Simulation summary

Calculations on one impact of a neutral 50 eV Ar atom on bare Si(100), with buckled dimers (p(2×2)) (incident at 30° from the normal, on a line that passes 0.40 Å from Si 0.7 Å below the top and 1.33 Å from Si 1.4 Å below the top, slab at 0 K, depths below the host's highest atom, negative above it) with r²SCAN molecular dynamics (remark: one trajectory, not a mean) yield an E$_{k}$(slab) after 243.5 fs of 7.71 eV and an E$_{k}$(slab) after 369.5 fs of 6.53 eV. Calculations on one impact of a neutral 5 eV O atom on bare monoclinic HfO2(-111) (incident along the normal, aimed at a point 0.1 Å from the highest Hf atom, on a line that passes 1.69 Å from O at the top and 0.10 Å from Hf 0.9 Å below the top, slab at 0 K, depths below the host's highest atom, negative above it) with r²SCAN molecular dynamics (remark: the total energy wasn't well conserved; one trajectory, not a mean) yield an E$_{k}$(slab) after 55 fs of 1.24 eV, an E$_{k}$(slab) after 66.8 fs of 1.01 eV, an E$_{k}$(slab) after 80 fs of 1.86 eV, an E$_{k}$(slab) after 93 fs of 1.14 eV, an E$_{k}$(slab) after 135.8 fs of 1.16 eV and an E$_{k}$(slab) after 176.5 fs of 1.90 eV. With r²SCAN molecular dynamics, we obtain for one impact of a neutral 25 eV Ar atom on free sheet of graphene (incident along the normal, on a line that passes 1.10 Å from C at the top and 1.11 Å from C at the top, slab at 0 K, depths below the host's highest atom, negative above it) (remark: one trajectory, not a mean) an E$_{k}$(slab) after 72.3 fs of 13.33 eV, an E$_{k}$(slab) after 95.7 fs of 10.87 eV and an E$_{k}$(slab) after 137.3 fs of 13.48 eV. Calculations on one impact of a neutral 50 eV Ar atom on initially bare Cu(111), after adding 9.1 Cl per nm² (incident along the normal, aimed at a point 0.1 Å from the middle of the widest gap between the top atoms, on a line that passes 0.09 Å from Cu 0.5 Å below the top and 1.39 Å from Cu 2.5 Å below the top, slab at 0 K, depths below the host's highest atom, negative above it) with r²SCAN molecular dynamics (remark: the pseudopotentials make the closest collision's repulsion too high; one trajectory, not a mean) yield an E$_{k}$(slab) after 31.4 fs of 33.26 eV, an E$_{k}$(slab) after 45.6 fs of 36.81 eV, an E$_{k}$(slab) after 59.4 fs of 22.36 eV, an E$_{k}$(slab) after 72.6 fs of 28.27 eV, an E$_{k}$(slab) after 85.7 fs of 21.90 eV and an E$_{k}$(slab) after 98.6 fs of 19.12 eV. Calculations on one impact of a neutral 35 eV Ar atom on rearranged form of amorphous SiO2 with F (incident along the normal, on a line that passes 0.56 Å from F 1.4 Å below the top and 0.92 Å from Si 2.3 Å below the top, slab at 0 K, depths below the host's highest atom, negative above it) with r²SCAN molecular dynamics (remark: the total energy wasn't well conserved; one trajectory, not a mean; a learned potential made the glass) yield an E$_{k}$(slab) after 1 fs of 0.00 eV, an E$_{k}$(slab) after 6 fs of 0.00 eV, an E$_{k}$(slab) after 11 fs of 0.05 eV, an E$_{k}$(slab) after 16.5 fs of 3.06 eV, an E$_{k}$(slab) after 17.8 fs of 5.65 eV and an E$_{k}$(slab) after 24.5 fs of 20.75 eV. With r²SCAN molecular dynamics, we obtain for one impact of a neutral 25 eV Ar atom on Mo(110), with half a layer of O in threefold hollows (2×1) (0° off-normal, 0 K slab, initial line of flight 0.72 Å from O (1.1 Å above z = 0) and 0.97 Å from Mo (0.1 Å below), depth z positive into the slab from the outermost host atom) (remark: one trajectory, not a mean) an E$_{k}$(slab) after 46.3 fs of 15.49 eV, an E$_{k}$(slab) after 60.9 fs of 8.70 eV, an E$_{k}$(slab) after 74.8 fs of 8.02 eV, an E$_{k}$(slab) after 88.6 fs of 7.77 eV, an E$_{k}$(slab) after 102.4 fs of 6.58 eV and an E$_{k}$(slab) after 143.5 fs of 7.58 eV. With r²SCAN molecular dynamics, we obtain for one impact of a neutral 25 eV Ar atom on Si0.5Ge0.5(100)-(2×1), with one Cl on each dimer atom (incident along the normal, on a line that passes 1.58 Å from Cl 1.9 Å above the top and 1.82 Å from Si 2.5 Å below the top, slab at 0 K, depths below the host's highest atom, negative above it) (remark: the total energy wasn't well conserved; one trajectory, not a mean) an E$_{k}$(slab) after 1.2 fs of 0.00 eV, an E$_{k}$(slab) after 7.1 fs of 0.00 eV, an E$_{k}$(slab) after 13 fs of 0.01 eV, an E$_{k}$(slab) after 19.1 fs of 0.15 eV, an E$_{k}$(slab) after 24.4 fs of 1.01 eV and an E$_{k}$(slab) after 25.8 fs of 1.46 eV. Calculations on one impact of a neutral 8 eV He atom on clean (100) surface of tungsten (incidence ⊥ surface, two top-layer W atoms 1.65 and 1.80 Å off the incident axis, slab T = 0 K, depth from the top host atom (+ below, − above)) with r²SCAN molecular dynamics (remark: one trajectory, not a mean) yield an E$_{k}$(slab) after 22.4 fs of 0.21 eV, an E$_{k}$(slab) after 28.7 fs of 0.53 eV, an E$_{k}$(slab) after 33 fs of 0.57 eV, an E$_{k}$(slab) after 36.7 fs of 0.55 eV, an E$_{k}$(slab) after 43.8 fs of 0.45 eV and an E$_{k}$(slab) after 47.3 fs of 0.39 eV.